tetragonal Pb2CGe (P-4m2, tetragonal) by DFT-PBE => heat of formation 1.03 eV atom⁻¹
rhombohedral ScGaN2 (R-3m, rhombohedral) by RPBE (remark: doubtful: it includes the strain energy of another functional's geometry) => heat of formation -0.75 eV atom⁻¹
Ga2NI (P3m1) by DFT-PBE (remark: doubtful: it includes the strain energy of another functional's geometry) => heat of formation 0.05 eV atom⁻¹
hexagonal Ru5Ni (P-6m2, hexagonal) by DFT-PBEsol => heat of formation 0.05 eV atom⁻¹
PbSiBi2 (R3m) by rev-vdW-DF2 => heat of formation 0.34 eV atom⁻¹
orthorhombic AuCdSn8 (C222, orthorhombic) by DFT-PBE (remark: doubtful: it includes the strain energy of another functional's geometry) => heat of formation 0.02 eV atom⁻¹
hexagonal AlBNAs (P-6m2, hexagonal) by PBE+D3(BJ) => heat of formation -0.17 eV atom⁻¹
GaPt7 (Fm-3m) by PET-OMat-S (machine-learned potential) => heat of formation -0.22 eV atom⁻¹